DFT results

1. Pd4Ni2P3 [Amm2]: r2SCAN distance between the nearest nickel and phosphorus atoms 2.24 Å, distance between the nearest palladium and phosphorus atoms 2.37 Å
2. C21H14O5 [P-1]: r²SCAN+rVV10 effective electron mass at 7° to the [110] direction 1.9 m₀, effective electron mass at 10° to the [1−10] direction 3.3 m₀, effective mass of electrons at an angle of 7° to the normal of the ab plane 8.9 m₀
3. Ac2NdNa3Se6 [C2/m]: r²SCAN+rVV10 electron effective mass m_n* (density of states) 1.1 m₀, effective DOS N_c (T = 300 K) 2.7e+19 cm⁻³, splitting between the lowest and second-lowest conduction bands 0.45 eV, effective mass (holes) 1.4 m₀, DOS effective mass m*_DOS (holes) 3.5 m₀, N_V (300 K) 1.6e+20 cm⁻³
4. lead(II) titanate [P21/m]: r2SCAN bandgap pressure coefficient α_P -51.2 meV/GPa, theoretical band-gap deformation potential dE_g/d ln V 2.25 eV, theoretical dE_g^dir/d ln V 2.25 eV, bulk modulus −V(∂P/∂V) 43.9 GPa [measured: PbTiO3 (tetragonal perovskite, P4mm): bulk modulus = 88 GPa (single crystal, Brillouin light scattering)]
5. In5Sn [R32]: r2SCAN spectral reflectance R(λ) at 450 nm 91 %, spectral reflectance R(λ) at 550 nm 91 %, spectral reflectance R(λ) at 633 nm 91 %, spectral reflectance R(λ) at 650 nm 91 %
6. SrZn2Ge2 [P4/nmm]: r2SCAN volume-specific absorption cross-section σ_abs/V of a small sphere in H₂O (400–700 nm) 11 μm²/μm³, volume-specific absorption cross-section σ_abs/V of a small sphere in H₂O (700–1350 nm) 7.3 μm²/μm³
7. Sc6CS2 [P21/c]: r2SCAN single-crystal elastic constant C44 60.5 GPa, single-crystal elastic constant C55 52.4 GPa, single-crystal elastic constant C66 51.7 GPa, single-crystal elastic constant C15 -3.7 GPa, single-crystal elastic constant C25 8.4 GPa, single-crystal elastic constant C35 -17.9 GPa
8. Ga4In4Mg [I4/mmm]: r2SCAN imaginary dielectric function ε_2 (interband only) at 3 eV 4.9, imaginary dielectric function ε_2 (interband only) at 5 eV 1.0